Simulation summary

We ran PBEsol at r²SCAN's lattice on an Al_Si-H_i pair in zircon-type HfSiO4 (charge state 0, C1 symmetry) and found that its d(H–O) at the defect is 1.007 Å and its H···O distance from the defect H atom to the nearest acceptor it points toward is 1.866 Å.

When the gas-phase dissociative ionization e⁻ + InCl2(OSiMe3) → InCl(OSiMe3) + Cl⁺ + 2 e⁻ is calculated with ωB97M-V//ωB97X-D3(BJ) (remark: not checked against measurements), the 0 K thermochemical limit for the reaction is 16.77 eV.

We ran r²SCAN on an O atom (bonded to 4 In; 2.86 Å from the defect) at an O vacancy (charge +2; the missing O was bonded to 3 In; nearest metals In at 2.0 Å, In at 2.3 Å, In at 2.7 Å, In at 3.2 Å and In at 3.3 Å) in amorphous indium-zinc oxide (5:1 In:Zn) (remark: not checked against measurements; a learned potential made the glass; without the cell's charged background, about 0.2 eV higher per unit of positive charge; with the core hole its sign may differ) and found that its initial-state O 1s core-level binding energy shift relative to the O average in the defect-free film is 0.09 eV and its initial-state ΔBE(O 1s) vs. the same atom without the defect is 0.20 eV.

When a free-standing (101) film of 8 cation layers cut from tetragonal (P42/nmc) ZrO2 (indexed on a 3.6 × 3.6 × 5.2 Å cell, with 4 × (O replaced by 2 F) on each face per 45 Å² cell) is calculated with one-shot HSE06 on r²SCAN+rVV10 orbitals and geometries (remark: not checked against measurements; it may have no barrier to the lower form; only metastable; the k-mesh can miss a band edge), the surface ionization potential on the side where the vacuum level lies higher is 9.95 eV, the ionisation energy on the lower-vacuum-level side is 9.92 eV, the electron affinity χ on the side with the higher vacuum level is 4.27 eV, the depth of the conduction band minimum below the lower of the two surface vacuum levels is 4.25 eV and the theoretical energy gap (counting any surface states) is 5.7 eV.